{"formula": "the aqueous cleavage of the Si-N bond of Si(OSiH3)3-NHSiH3 (a cluster model of silicon oxynitride) by OH⁻ with N(CH3)4⁺", "case": "3 further explicit waters, etchant at 1 mol/L, its parts already together, associative path", "xc": "PBE0-D3(BJ)/SMD//B3LYP-D4", "remark": "this method missed its lab check", "Gibbs free energy of the reactant complex relative to the separated reactants at 25 °C [kJ/mol]": 26.9, "free energy of the Si–O bond-forming transition state TS1 relative to the isolated reactants at 25 °C [kJ/mol]": 42.0, "ΔG(separated reactants → intermediate adduct) at 25 °C [kJ/mol]": -6.3, "Gibbs free energy of TS2 (Si–N bond cleavage with 2 H transfers) relative to the separated reactants at 25 °C [kJ/mol]": 38.3, "Gibbs free energy change from the separated reactants to the product complex at 25 °C [kJ/mol]": -44.0}
{"formula": "monoclinic ZrO2", "case": "Bi replacing Zr (Bi_Zr), charge 0, spin 1/2, about C1 symmetry, nucleus: O with 2 Zr at 2.05 to 2.14 Å and 1 Bi at 2.13 Å, 2.13 Å from the atom with the most spin", "xc": "PBEsol on HSE06 geometries", "remark": "this charge is never the stable one", "¹⁷O A_iso [MHz]": -34.9, "electron–nuclear dipolar coupling constant T for ¹⁷O (A∥ = A_iso + 2T) [MHz]": -15.6, "¹⁷O nuclear quadrupole coupling e²Qq/h [MHz]": -3.80, "integrated spin magnetization in the atom's Voronoi volume [electrons]": 0.099}
{"formula": "reaction AlH(Me-amd)* → Al(Me-amd)* + H* on Al/Cu-terminated θ-CuAl2(101)", "case": "Me-amd: N,N'-dimethylacetamidinate", "xc": "harmonic transition-state theory on optB88-vdW//rev-vdW-DF2", "remark": "the same calculation in rev-vdW-DF2 missed its lab check on barriers", "200 °C forward rate constant, log10(k/s⁻¹)": 8.9, "300 °C forward rate constant, log10(k/s⁻¹)": 9.5, "400 °C forward rate constant, log10(k/s⁻¹)": 9.9, "log10 kb (s⁻¹ per site, unit coverages) at 300 °C": 9.8}
{"formula": "amorphous indium gallium zinc oxide with an atomic ratio of In:Ga:Zn = 3:2:1", "case": "O atom (bonded to 2 In, 1 Ga and 1 Zn; 2.52 Å from the defect) at an O vacancy (charge 0; the missing O was bonded to 1 In, 2 Ga and 1 Zn; nearest metals Ga at 1.8 Å, In at 1.8 Å, Zn at 2.5 Å, Ga at 2.5 Å and Ga at 3.5 Å)", "xc": "HSE06 on r2SCAN geometries", "remark": "such values missed their lab check; a learned potential made the glass", "¹⁷O quadrupolar coupling constant C_Q [MHz]": 2.05}
{"formula": "bimolecular surface reaction of Al(CH3)2 and RhCl(CO)2 adsorbates to Al(CH3)2Cl and Rh(CO)2 adsorbates on the (211) face of rhodium", "xc": "harmonic transition-state theory on r2SCAN+rVV10//rev-vdW-DF2", "remark": "the same calculation in rev-vdW-DF2 missed its lab check on barriers; the slab's lower magnetic state isn't used; further bonds break past the saddle", "log10 k_fwd (s⁻¹ per site, unit coverages) at 200 °C": 9.5, "log10 k_fwd (s⁻¹ per site, unit coverages) at 300 °C": 10.0, "log10 k_fwd (s⁻¹ per site, unit coverages) at 400 °C": 10.3, "log10 kb (s⁻¹ per site, unit coverages) at 300 °C": 10.5}
{"formula": "amorphous SiCN:H with a hydrogen content of 21 at.% (simulation cell Si46N32C26H28)", "case": "one Kr atom, at one cell's bottleneck, in a ring of 10 Si, 7 C and 3 N atoms, centred 1.73 Å from the nearest atom of the undisturbed glass, closest contact Kr to H 2.34 Å", "xc": "r2SCAN+rVV10", "remark": "not checked against measurements; the glass is a bond-switching model; counted from a lower form of the glass", "migration barrier from the lowest-energy site to the highest saddle point on the most favorable path through the glass [eV]": 1.40}
{"formula": "nitrogen dangling bond with three Ga neighbours plus an added F atom, near the interface of an Al2O3 on Al0.25Ga0.75N(0001) stack", "case": "in the Al0.25Ga0.75N, 1.2 Å away from interface 2 with Al2O3, nitrogen face (000-1)", "xc": "DFT-HSE06", "remark": "one site in one model; shallow levels aren't counted; a lower structure may be missing; the passivant doesn't stay bonded at the defect; the defect moves or rebonds away from this site; its depth differs with its charge", "q(EF = E_VBM), Al0.25Ga0.75N [e]": 0.00, "q (EF at Al0.25Ga0.75N CBM) [e]": -2}
{"formula": "SiH3SiH2SiH2 adsorbed on Si-terminated NbSi2(10-12) precovered with 7.8 CH3O per nm²", "case": "1.53 nm² cell", "xc": "rev-vdW-DF2", "remark": "this method missed its lab check on clean surfaces; the surface itself rearranges; the layer rearranges into a higher form than its reference, and a lower one may exist", "E_form using SiH4 gas and H2 gas as references [eV]": 0.18}